First-principles data

## TiFe2Be [Fm-3m]
DFT (r2SCAN) results
energy of formation: 0.01 eV/atom

## cubic SrMnO3
r2SCAN+rVV10 results
energy of formation: -2.67 eV/atom

## Mn5Ni8Cu3Ga4 [I4mm]
DFT (PBE) results
energy of formation: -0.19 eV/atom

## Mn2BeAl [Fm-3m]
DFT (r2SCAN) results
energy of formation: -0.12 eV/atom

## CuCo3SnSe5 [P-4m2]
DFT (r2SCAN) results
energy of formation: -0.25 eV/atom

## LuZnPO [R-3m]
DFT (r2SCAN) results
energy of formation: -2.02 eV/atom

## MnCo4SiB2 [I4/mcm]
DFT (r2SCAN) results
energy of formation: -0.28 eV/atom

## La2NiO4 [I4/mmm]
DFT (r2SCAN) results
energy of formation: -2.96 eV/atom

## Ni2In-type MnCoSi [P63/mmc]
DFT (r2SCAN) results
energy of formation: -0.37 eV/atom

## Th2CBr [P63/mmc]
DFT (r2SCAN) results
energy of formation: -0.95 eV/atom

## MnCo3Si2 [P-3m1]
DFT (r2SCAN) results
energy of formation: -0.48 eV/atom

## MnCl [I4/mmm]
r2SCAN+U+rVV10 results
energy of formation: -0.79 eV/atom

## NiFeN [P4/mmm]
DFT (r2SCAN) results
energy of formation: -0.03 eV/atom

## CoFeO3 [R3c]
r2SCAN+U results
energy of formation: -1.40 eV/atom

## MnBiAsO [P4/nmm]
r2SCAN+rVV10 results
energy of formation: -0.74 eV/atom

## KCoO2 [I-42d]
DFT (r2SCAN) results
energy of formation: -1.46 eV/atom

## Mn6NiZnSn [Cm]
DFT (r2SCAN) results
energy of formation: -0.07 eV/atom

## TiP-type HfP [P63/mmc]
DFT (r2SCAN) results
energy of formation: -1.44 eV/atom

## LaFeCrO6 [P312]
DFT (r2SCAN) results
energy of formation: -2.30 eV/atom

## SrCaF4 [I41/amd]
DFT (r2SCAN) results
energy of formation: -4.23 eV/atom

## Li2HfO3 [C2/c]
DFT (r2SCAN) results
energy of formation: -3.01 eV/atom
observed: formation enthalpy -1774 kJ/mol (monoclinic, 298 K)

## CoFe3O6 [C2]
r2SCAN+U results
energy of formation: -1.54 eV/atom

## MnBe [Pm-3m]
DFT (r2SCAN) results
energy of formation: -0.14 eV/atom

## HfRuP [P-62m]
DFT (r2SCAN) results
energy of formation: -1.14 eV/atom

## Ni7O8 [Fm-3m]
DFT (r2SCAN) results
energy of formation: -1.16 eV/atom

## MnFe2Se3 [I-4m2]
DFT (r2SCAN) results
energy of formation: -0.49 eV/atom

## ordered Cs0.5Li0.5Cl [P4/nmm]
DFT (r2SCAN) results
energy of formation: -2.17 eV/atom

## MoMnP [Pnma]
DFT (r2SCAN) results
energy of formation: -0.50 eV/atom

## γ-NaFeO2
r2SCAN+U results
energy of formation: -1.79 eV/atom
observed: Na2Fe2O4 (phase not stated): formation enthalpy -1330.5 kJ/mol, or -1.7237 eV/atom (298 K)

## Mn4PCl5 [I41/amd]
r2SCAN+U results
energy of formation: -1.25 eV/atom

## Mn5Ni2GaSn [P3m1]
DFT (r2SCAN) results
energy of formation: -0.16 eV/atom

## MnNiZn [P4mm]
DFT (PBE) results
energy of formation: -0.07 eV/atom